Q: What does HSE06+D3 give for CaMgP2Te3Se3 [P1]?
A: The a-axis lattice constant is 6.741 angstrom, the length of lattice vector b is 6.855 angstrom, the unit-cell edge length c is 8.128 angstrom, the mass per unit volume is 4.243 g/cc and the mean nearest-neighbor separation is 2.396 angstrom.

Task: estimate the LAK result for C2Si3 [Imma] (remark: doubtful).
Answer: density of states within about 0.2 eV of the Fermi energy 0.149 states/eV per atom

Q: What does r²SCAN give for Bi2TeO6 [Aea2] ((001) in-plane biaxial strain of +0.75%)?
A: The V/N is 13.6 Å³/atom.

Task: estimate the r²SCAN+SOC result for HfNi6Ge6 [P6/mmm] (biaxially strained by +1.5% in the (0001) plane, cell otherwise fixed).
Answer: theoretical band gap 0.00 eV

Q: What does r²SCAN give for Ba2WO5 [Pnma] (+0.75% shear strain between [001] and [100])?
A: The hole eff. mass (directional harmonic avg.) is 5.355 m₀, the E_strained − E_unstrained is 0.140 meV per atom and the shearing stress is 0.376 GPa.

Task: estimate the GGA-PBEsol result for Co4Ni3Ag [P2/m].
Answer: heat of formation 0.17 eV atom⁻¹

Task: estimate the HSE result for HfTi2Fe3Rh3Ga3 [Imm2] (in the HfTi2Fe3Co3Ga3 lattice) (remark: doubtful).
Answer: theoretical E_g^dir 0.860 eV

Q: What does DSH give for Rb2CaSe2O8 [R-3m] ((0001) in-plane biaxial strain of -1.5%)?
A: The theoretical E_g^dir is 8.624 eV.